Calculated properties

crystal & symmetry & system & functional & remark & activation energy for diffusion including vacancy formation in the cobalt-rich limit [eV] & activation energy for diffusion including vacancy formation in the silicon-rich limit [eV] \\
\hline
CoSi2 & Fm-3m & Cd migration by the vacancy mechanism, on Si's site, paired with a vacancy of Si, rich limits set by the pure elements or spontaneous vacancies, ignoring other compounds & RPBE on r2SCAN geometries & the same calculation in r2SCAN missed its lab check; a structure wasn't relaxed in its final electronic state; diffusion in real samples may be far faster & 2.15 & 2.77 \\